rev-vdW-DF2 run on elementary step HCN* + * → CH* + N* on Cu(111) finished: C-N distance in the transition state (breaking bond) = 2.20 Å, magnitude of the transition state's imaginary frequency (rigid slab) = 184 cm-1, net Bader charge on the adsorbate in the transition state = -1.20 e, zero-point correction to the forward barrier = -0.05 eV
rev-vdW-DF2 run on splitting of CH2NH2* into CH2* and NH2* on the Al3Ti(110) surface with aluminum as the outermost layer finished: C-N distance in the transition state (breaking bond) = 2.19 Å, magnitude of the transition state's imaginary frequency (rigid slab) = 374 cm-1, net Bader charge on the adsorbate in the transition state = -1.46 e, zero-point correction to the forward barrier = -0.18 eV
rev-vdW-DF2 run on the reaction CH2NH* → CH2* + NH* on W(110) finished: C-N distance in the transition state (breaking bond) = 1.99 Å, magnitude of the transition state's imaginary frequency (rigid slab) = 520 cm-1, net Bader charge on the adsorbate in the transition state = -1.21 e, zero-point correction to the forward barrier = -0.09 eV
rev-vdW-DF2 run on the reaction CH3C(C)(CH3)NH2* → CH3C(C)CH3* + NH2* on Ru(0001) finished: C-N distance in the transition state (breaking bond) = 2.08 Å, magnitude of the transition state's imaginary frequency (rigid slab) = 484 cm-1, net Bader charge on the adsorbate in the transition state = -0.51 e, zero-point correction to the forward barrier = -0.12 eV
rev-vdW-DF2 run on CH3CH(CH3)NCH(O)CHNCH(CH3)CH3* → CH3CH(CH3)NCHCHO* + CH3CH(CH3)N* on Ni(111) finished: C-N distance in the transition state (breaking bond) = 2.07 Å, magnitude of the transition state's imaginary frequency (rigid slab) = 312 cm-1, net Bader charge on the adsorbate in the transition state = -1.12 e, zero-point correction to the forward barrier = -0.11 eV
rev-vdW-DF2 run on elementary step CCN* → C2* + N* on the Al-terminated (110) surface of γ-TiAl finished: C-N distance in the transition state (breaking bond) = 1.90 Å, magnitude of the transition state's imaginary frequency (rigid slab) = 416 cm-1, net Bader charge on the adsorbate in the transition state = -4.17 e, zero-point correction to the forward barrier = -0.05 eV
rev-vdW-DF2 run on elementary step CH2N* + * → CH2* + N* on Co(0001) finished: C-N distance in the transition state (breaking bond) = 1.89 Å, magnitude of the transition state's imaginary frequency (rigid slab) = 549 cm-1, net Bader charge on the adsorbate in the transition state = -1.01 e, zero-point correction to the forward barrier = -0.11 eV
rev-vdW-DF2 run on the reaction CHNC* → HCN* + C* on Mo(111) finished: C-N distance in the transition state (breaking bond) = 1.86 Å, magnitude of the transition state's imaginary frequency (rigid slab) = 473 cm-1, net Bader charge on the adsorbate in the transition state = -1.90 e, zero-point correction to the forward barrier = -0.06 eV
rev-vdW-DF2 run on *CCN → *C2 + *N on t-WSi2(112) (tetragonal phase, Si-terminated) (remark: a much lower path may exist) finished: C-N distance in the transition state (breaking bond) = 2.07 Å, magnitude of the transition state's imaginary frequency (rigid slab) = 251 cm-1, net Bader charge on the adsorbate in the transition state = -4.16 e, zero-point correction to the forward barrier = -0.06 eV
rev-vdW-DF2 run on the reaction CNH2* → NH2* + C* on Al/Rh-terminated RhAl(110) finished: C-N distance in the transition state (breaking bond) = 2.31 Å, magnitude of the transition state's imaginary frequency (rigid slab) = 218 cm-1, net Bader charge on the adsorbate in the transition state = -1.10 e, zero-point correction to the forward barrier = -0.09 eV
rev-vdW-DF2 run on formation of CH3* and an adsorbed nitrogen atom from CH3N* on nitrogen/titanium-terminated TiN(100) finished: C-N distance in the transition state (breaking bond) = 2.10 Å, magnitude of the transition state's imaginary frequency (rigid slab) = 452 cm-1, net Bader charge on the adsorbate in the transition state = -0.74 e, zero-point correction to the forward barrier = -0.09 eV
rev-vdW-DF2 run on the reaction CH3N* → CH3* + N* on Si/Ti-terminated Ti5Si3(0001) (remark: the program warned about an electronic state) finished: C-N distance in the transition state (breaking bond) = 2.08 Å, magnitude of the transition state's imaginary frequency (rigid slab) = 499 cm-1, net Bader charge on the adsorbate in the transition state = -1.37 e, zero-point correction to the forward barrier = -0.12 eV
rev-vdW-DF2 run on HfSi(210) surface reaction CH3N* → CH3* + N* (Si-terminated slab, cell edges b < c < a) finished: C-N distance in the transition state (breaking bond) = 2.14 Å, magnitude of the transition state's imaginary frequency (rigid slab) = 456 cm-1, net Bader charge on the adsorbate in the transition state = -1.70 e, zero-point correction to the forward barrier = -0.13 eV
rev-vdW-DF2 run on elementary step CH2N* + * → CH2* + N* on Rh(111) finished: C-N distance in the transition state (breaking bond) = 1.87 Å, magnitude of the transition state's imaginary frequency (rigid slab) = 506 cm-1, net Bader charge on the adsorbate in the transition state = -0.67 e, zero-point correction to the forward barrier = -0.11 eV
rev-vdW-DF2 run on cleavage of CH2C(CH2)NCHC* into CH2C(CH2)N* and CHC* on δ-Ni2Si(100) terminated by Ni (axis convention b < a < c) finished: C-N distance in the transition state (breaking bond) = 1.98 Å, magnitude of the transition state's imaginary frequency (rigid slab) = 347 cm-1, net Bader charge on the adsorbate in the transition state = -1.50 e, zero-point correction to the forward barrier = -0.10 eV
rev-vdW-DF2 run on the reaction CN* → C* + N* on Si-terminated NiSi2(111) (remark: the surface itself rearranges; a much lower path may exist) finished: C-N distance in the transition state (breaking bond) = 2.02 Å, magnitude of the transition state's imaginary frequency (rigid slab) = 376 cm-1, net Bader charge on the adsorbate in the transition state = -3.08 e, zero-point correction to the forward barrier = -0.05 eV